Calculated properties

## Y2CrVO8 [F222]
r2SCAN+U shifted to the HSE06 gap results
long-wavelength limit of the optical refractive index n∞: 2.02
ε∞: 4.09
refractive index at a wavelength of 589 nm: 2.10
long-wavelength Δn: 0.183
birefringence value (Δn) at λ = 589 nm: 0.218
direct optical absorption onset E_onset at 1 μm⁻¹: 2.47 eV

## ordered BaTe0.75S0.25 [P2/c]
r2SCAN+rVV10 shifted to the HSE06 gap results
long-wavelength limit of the optical refractive index n∞: 2.29
ε∞: 5.25
refractive index at a wavelength of 589 nm: 2.48
long-wavelength Δn: 0.004
birefringence value (Δn) at λ = 589 nm: 0.003
direct optical absorption onset E_onset at 1 μm⁻¹: 2.67 eV

## FrBeF3 [Pnma]
r2SCAN shifted to the HSE06 gap + SOC results
long-wavelength limit of the optical refractive index n∞: 1.46
ε∞: 2.12
refractive index at a wavelength of 589 nm: 1.46
long-wavelength Δn: 0.013
birefringence value (Δn) at λ = 589 nm: 0.013
Abbe number Vd: 87

## CaCoGeO4 [Pnma]
r2SCAN+U shifted to the HSE06 gap results
long-wavelength limit of the optical refractive index n∞: 1.79
ε∞: 3.22
refractive index at a wavelength of 589 nm: 1.82
long-wavelength Δn: 0.064
birefringence value (Δn) at λ = 589 nm: 0.069
Abbe number Vd: 42

## CdAlBO4 [I-4]
r2SCAN shifted to the HSE06 gap results
long-wavelength limit of the optical refractive index n∞: 1.71
ε∞: 2.91
refractive index at a wavelength of 589 nm: 1.73
long-wavelength Δn: 0.010
birefringence value (Δn) at λ = 589 nm: 0.010
Abbe number Vd: 54

## C12H22Se2Si2 [P-1]
r2SCAN+rVV10 shifted to the HSE06 gap results
long-wavelength limit of the optical refractive index n∞: 1.73
ε∞: 3.00
refractive index at a wavelength of 589 nm: 1.77
long-wavelength Δn: 0.147
birefringence value (Δn) at λ = 589 nm: 0.168
Abbe number Vd: 30

## NaTaTeO6 [P-31c]
r2SCAN shifted to the HSE06 gap results
long-wavelength limit of the optical refractive index n∞: 1.88
ε∞: 3.52
refractive index at a wavelength of 589 nm: 1.91
long-wavelength Δn: 0.157
birefringence value (Δn) at λ = 589 nm: 0.173
Abbe number Vd: 33

## Rb2PtSe2 [Immm]
r2SCAN+rVV10 shifted to the HSE06 gap results
long-wavelength limit of the optical refractive index n∞: 2.35
ε∞: 5.52
refractive index at a wavelength of 589 nm: 2.53
long-wavelength Δn: 0.633
birefringence value (Δn) at λ = 589 nm: 0.840
direct optical absorption onset E_onset at 1 μm⁻¹: 2.75 eV

## Ca10(AsO4)6(CO3) [P1]
r2SCAN shifted to the HSE06 gap results
long-wavelength limit of the optical refractive index n∞: 1.72
ε∞: 2.96
refractive index at a wavelength of 589 nm: 1.74
long-wavelength Δn: 0.013
birefringence value (Δn) at λ = 589 nm: 0.014
Abbe number Vd: 57

## RbK2GdTa2O8 [P-3m1]
r2SCAN shifted to the HSE06 gap results
long-wavelength limit of the optical refractive index n∞: 1.76
ε∞: 3.08
refractive index at a wavelength of 589 nm: 1.78
long-wavelength Δn: 0.059
birefringence value (Δn) at λ = 589 nm: 0.062
Abbe number Vd: 43

## C3H8Cl5N2NaO2Os [P-1]
r2SCAN+rVV10 shifted to the HSE06 gap results
long-wavelength limit of the optical refractive index n∞: 1.87
ε∞: 3.48
refractive index at a wavelength of 589 nm: 1.97
long-wavelength Δn: 0.088
birefringence value (Δn) at λ = 589 nm: 0.113
direct optical absorption onset E_onset at 1 μm⁻¹: 2.38 eV

## YVF6 [Fm-3m]
r2SCAN+U shifted to the HSE06 gap results
long-wavelength limit of the optical refractive index n∞: 1.41
ε∞: 2.00
refractive index at a wavelength of 589 nm: 1.42
Abbe number Vd: 64
direct optical absorption onset E_onset at 1 μm⁻¹: 3.77 eV
computed absorption onset energy minus bandgap: 0.24 eV

## Co(NH3)6(SeCN)Cl2 [C2/m]
r2SCAN+rVV10 shifted to the HSE06 gap results
long-wavelength limit of the optical refractive index n∞: 1.74
ε∞: 3.01
refractive index at a wavelength of 589 nm: 1.77
long-wavelength Δn: 0.153
birefringence value (Δn) at λ = 589 nm: 0.169
Abbe number Vd: 33

## RbLi2PbF5 [P4/mmm]
r2SCAN shifted to the HSE06 gap results
long-wavelength limit of the optical refractive index n∞: 1.61
ε∞: 2.58
refractive index at a wavelength of 589 nm: 1.63
long-wavelength Δn: 0.002
birefringence value (Δn) at λ = 589 nm: 0.000
Abbe number Vd: 46

## Pb2CrF7 [P2_1/c]
r2SCAN+U shifted to the HSE06 gap results
long-wavelength limit of the optical refractive index n∞: 1.72
ε∞: 2.97
refractive index at a wavelength of 589 nm: 1.75
long-wavelength Δn: 0.016
birefringence value (Δn) at λ = 589 nm: 0.017
Abbe number Vd: 47

## C10H9BrO5 [P-1]
r2SCAN+rVV10 shifted to the HSE06 gap results
long-wavelength limit of the optical refractive index n∞: 1.79
ε∞: 3.19
refractive index at a wavelength of 589 nm: 1.84
long-wavelength Δn: 0.400
birefringence value (Δn) at λ = 589 nm: 0.466
Abbe number Vd: 18

## C4H10BN3 [P2_1/c]
r2SCAN+rVV10 shifted to the HSE06 gap results
long-wavelength limit of the optical refractive index n∞: 1.65
ε∞: 2.72
refractive index at a wavelength of 589 nm: 1.67
long-wavelength Δn: 0.094
birefringence value (Δn) at λ = 589 nm: 0.098
Abbe number Vd: 42

## K2TcBr4Cl2 [C2/m]
r2SCAN+rVV10 shifted to the HSE06 gap results
long-wavelength limit of the optical refractive index n∞: 2.02
ε∞: 4.09
refractive index at a wavelength of 589 nm: 2.16
long-wavelength Δn: 0.100
birefringence value (Δn) at λ = 589 nm: 0.150
Abbe number Vd: 7.9

## Li3ScF6 [P-3c1]
r2SCAN shifted to the HSE06 gap results
long-wavelength limit of the optical refractive index n∞: 1.44
ε∞: 2.07
refractive index at a wavelength of 589 nm: 1.45
long-wavelength Δn: 0.018
birefringence value (Δn) at λ = 589 nm: 0.018
Abbe number Vd: 94

## C5H2Br2S3 [P21/c]
r2SCAN+rVV10 shifted to the HSE06 gap results
long-wavelength limit of the optical refractive index n∞: 1.97
ε∞: 3.87
refractive index at a wavelength of 589 nm: 2.03
long-wavelength Δn: 0.240
birefringence value (Δn) at λ = 589 nm: 0.283
Abbe number Vd: 20

## HgS2O6F2 [P-3]
r2SCAN+rVV10 shifted to the HSE06 gap results
long-wavelength limit of the optical refractive index n∞: 1.60
ε∞: 2.56
refractive index at a wavelength of 589 nm: 1.62
long-wavelength Δn: 0.064
birefringence value (Δn) at λ = 589 nm: 0.067
Abbe number Vd: 55

## rubidium strontium phosphate [Pnma]
r2SCAN shifted to the HSE06 gap results
long-wavelength limit of the optical refractive index n∞: 1.66
ε∞: 2.74
refractive index at a wavelength of 589 nm: 1.67
long-wavelength Δn: 0.009
birefringence value (Δn) at λ = 589 nm: 0.009
Abbe number Vd: 75

## KHg2UCl6 [Fm-3m]
r2SCAN+U shifted to the HSE06 gap results
long-wavelength limit of the optical refractive index n∞: 1.83
ε∞: 3.34
refractive index at a wavelength of 589 nm: 1.74
direct optical absorption onset E_onset at 1 μm⁻¹: 1.88 eV
computed absorption onset energy minus bandgap: 0.07 eV
direct optical absorption onset E_onset at 10 μm⁻¹: 3.49 eV

## Ba2PoF2 [I4/mmm]
r2SCAN+rVV10 shifted to the HSE06 gap results
long-wavelength limit of the optical refractive index n∞: 2.17
ε∞: 4.72
refractive index at a wavelength of 589 nm: 2.31
long-wavelength Δn: 0.112
birefringence value (Δn) at λ = 589 nm: 0.169
Abbe number Vd: 11

## C13H11CuN3O5S [P1]
r2SCAN+rVV10 shifted to the HSE06 gap results
long-wavelength limit of the optical refractive index n∞: 1.77
ε∞: 3.12
refractive index at a wavelength of 589 nm: 1.81
long-wavelength Δn: 0.260
birefringence value (Δn) at λ = 589 nm: 0.293
Abbe number Vd: 23

## Rb3Pd2F7 [I4/mmm]
r2SCAN shifted to the HSE06 gap results
long-wavelength limit of the optical refractive index n∞: 1.75
ε∞: 3.06
refractive index at a wavelength of 589 nm: 1.83
long-wavelength Δn: 0.109
birefringence value (Δn) at λ = 589 nm: 0.151
Abbe number Vd: 11

## Li4Fe3AlO8 [R-3m]
r2SCAN+U shifted to the HSE06 gap results
long-wavelength limit of the optical refractive index n∞: 1.99
ε∞: 3.94
refractive index at a wavelength of 589 nm: 2.05
long-wavelength Δn: 0.143
birefringence value (Δn) at λ = 589 nm: 0.170
Abbe number Vd: 20

## Na2RuO3 [C2/c]
r2SCAN shifted to the HSE06 gap results
long-wavelength limit of the optical refractive index n∞: 2.39
ε∞: 5.71
refractive index at a wavelength of 589 nm: 3.50
long-wavelength Δn: 0.711
birefringence value (Δn) at λ = 589 nm: 2.711
direct optical absorption onset E_onset at 1 μm⁻¹: 2.15 eV

## ordered RbLiPS3 [C2/m]
r2SCAN+rVV10 shifted to the HSE06 gap results
long-wavelength limit of the optical refractive index n∞: 2.00
ε∞: 4.01
refractive index at a wavelength of 589 nm: 2.07
long-wavelength Δn: 0.111
birefringence value (Δn) at λ = 589 nm: 0.120
Abbe number Vd: 21

## LiCdPuO5 [C2/c]
r2SCAN shifted to the HSE06 gap results
long-wavelength limit of the optical refractive index n∞: 2.16
ε∞: 4.68
refractive index at a wavelength of 589 nm: 2.30
long-wavelength Δn: 0.052
birefringence value (Δn) at λ = 589 nm: 0.053
Abbe number Vd: 9.2

## BaPb(CO3)2 [C2/c]
r2SCAN shifted to the HSE06 gap + SOC results
long-wavelength limit of the optical refractive index n∞: 1.78
ε∞: 3.19
refractive index at a wavelength of 589 nm: 1.82
long-wavelength Δn: 0.168
birefringence value (Δn) at λ = 589 nm: 0.181
Abbe number Vd: 36

## VMo2S4 [C2/c]
r2SCAN shifted to the HSE06 gap results
long-wavelength limit of the optical refractive index n∞: 3.89
ε∞: 15.1
refractive index at a wavelength of 589 nm: 4.32
long-wavelength Δn: 0.603
birefringence value (Δn) at λ = 589 nm: 0.551
direct optical absorption onset E_onset at 1 μm⁻¹: 1.21 eV